PBEsol gives ordered ZnS0.5Se0.5 (space group P3m1) a theoretical largest gap near E_F of 1.470 eV and a theoretical electronic gap between occupied and empty levels of 1.470 eV.
PBEsol gives Sn6Ge8Si5C (space group Pm) a mixing enthalpy with respect to R3m Sn3Ge4Si3 and R3m Sn3Ge4C3 of 8.995 meV atom⁻¹.
HSE06@PBE predicts that beta-RuP4(001) surface (film 18.8 angstroms in thickness) has a CBM depth below vacuum of 4.35 eV.
PBEsol predicts that a neutral arsenic antisite on the aluminum site in zincblende AlAs (space group F-43m) (supercell size: 32 atoms) has an avg. 1NN radial relaxation around the defect (+ outward, − inward) of 0.132 Å and a largest displacement of a host atom of 0.132 Å.
LDA gives a vanadium atom occupying a cadmium lattice site in ordered Mg0.5Cd0.5Te (space group P4/mmm) (on 1 of 8 sublattice sites) a length of lattice vector a of 4.169 Å, a lattice constant c of 5.878 Å, a ⟨d⟩ from the doped site to its 6 NNs of 2.775 Å and a volumetric strain based on volume per atom of -1.197 %.
PBEsol gives the (111) surface of AuCu3-type ScIn3 (space group Pm-3m) (5.1 Å film) (remark: doubtful) an electronic density of states near the Fermi level (within about 0.2 eV) of 0.978 states/eV per atom.
PBEsol predicts that the (110) surface of CsCl-type SiCo (space group Pm-3m) (5.9 Å film) has a work function φ of 5.03 eV. In experiments on SiCo (P213), the work function is 4.87 eV (polycrystal).
PET-OMat-S+D3(BJ) (machine-learned potential) gives Al8Te2Se3S3 (space group P3m1) an E_form of -0.61 eV/atom.